DFT results

We ran r²SCAN+rVV10 with HSE06 band edges on CuAl(001) [C2/m] on a BaTiO₃(100) [P4mm] substrate (remark: this method failed a lab check: a barrier's change between two metals on one substrate) and found that its Schottky barrier Φ_n is 0.14 eV and its Schottky barrier Φ_p is 3.15 eV.

We ran r²SCAN with HSE06 band edges on YNi on diamond(001) (remark: this method failed its lab check) and found that its Schottky barrier Φ_n is 4.71 eV and its Schottky barrier Φ_p is 0.58 eV.

We ran r²SCAN+rVV10 with HSE06 band edges on Sb(0001) [R-3m] on a GaSb(111)A [F-43m] substrate (remark: this method failed a lab check: a barrier's change between two metals on one substrate) and found that its Schottky barrier Φ_n is 0.66 eV and its Schottky barrier Φ_p is -0.04 eV. Measurements on Sb on GaSb find a Schottky barrier for electrons of 0.42 eV (300 K, n-type, highest reported value).

When Bi(0001) [R-3m] on a BeO(10-10) [P6₃mc] substrate is calculated with r²SCAN+rVV10 with HSE06 band edges (remark: this method failed a lab check: a barrier's change between two metals on one substrate), the Schottky barrier Φ_n is 5.06 eV and the Schottky barrier Φ_p is 4.53 eV.

We ran r²SCAN+rVV10 with HSE06 band edges on ZrNi₃(10-11) [P6₃/mmc] on a Sr₂TiO₄(110) [I4/mmm] substrate (remark: this method failed a lab check: a barrier's change between two metals on one substrate) and found that its Schottky barrier Φ_n is 0.01 eV and its Schottky barrier Φ_p is 3.53 eV.

When a W/Si(110) stack is calculated with r²SCAN with HSE06 band edges, the Schottky barrier Φ_n is 0.49 eV and the Schottky barrier Φ_p is 0.63 eV. When W on Si is measured, the Schottky barrier for electrons is 0.67 eV (300 K, assuming pure thermionic emission, I-V) and the Schottky barrier for holes is 0.45 eV (300 K).

We ran r²SCAN with HSE06 band edges on a TiNi₂Ga/Si(111) stack (remark: this method failed its lab check) and found that its Schottky barrier Φ_n is 0.44 eV and its Schottky barrier Φ_p is 0.68 eV.

We ran r²SCAN with hybrid band edges on GaN covered by Sc₀.₅Zr₀.₅O₁.₅N₀.₁₇ (remark: a learned potential made the glass; this method failed a lab check: barrier for electrons) and found that its CBO (barrier for electrons) is 1.082 eV.

When a WSi₂/Si(111) stack, with Bi segregation is calculated with r²SCAN with HSE06 band edges (remark: this method failed its lab check), the Schottky barrier Φ_n is 0.41 eV and the Schottky barrier Φ_p is 0.71 eV.

When a film of Ru(0001) on SrHfO₃(001) is calculated with r²SCAN+rVV10 with HSE06 band edges, the Schottky barrier Φ_n is 2.12 eV.

When GaN covered by P₀.₇Al₀.₃O₁.₈₉N₀.₂₁ is calculated with r²SCAN with hybrid band edges (remark: a learned potential made the glass; this method failed a lab check: barrier for electrons), the CBO (barrier for electrons) is 4.44 eV.

We ran r²SCAN with HSE06 band edges on a Tl/InAlP₂(110) stack (remark: this method failed a lab check: a barrier's change between two contacts on one III–V crystal; this method failed a lab check: a barrier's change between two nitrides or other such compounds on Si or Ge) and found that its Schottky barrier Φ_n is 1.25 eV and its Schottky barrier Φ_p is 0.98 eV.

When ThP(100) [Fm-3m] on a Cu₂ZnGeTe₄(001) [I-4] substrate is calculated with r²SCAN+rVV10 with HSE06 band edges (remark: this method failed a lab check: a barrier's change between two metals on one substrate), the Schottky barrier Φ_n is 0.11 eV and the Schottky barrier Φ_p is 0.28 eV.

We ran r²SCAN with HSE06 band edges on a PtPb₄/6H-SiC(0001) stack (remark: this method failed its lab check) and found that its Schottky barrier Φ_n is 1.17 eV and its Schottky barrier Φ_p is 1.74 eV.

When PrH₂(111) [Fm-3m] on an Ar(111) [Fm-3m] substrate is calculated with r²SCAN+rVV10 with HSE06 band edges (remark: this method failed a lab check: a barrier's change between two metals on one substrate; 4f levels left out), the Schottky barrier Φ_n is 2.23 eV and the Schottky barrier Φ_p is 8.18 eV.

When an YGe/ZnO(10-10) stack is calculated with r²SCAN with HSE06 band edges (remark: this method failed its lab check), the Schottky barrier Φ_n is -0.24 eV and the Schottky barrier Φ_p is 2.74 eV.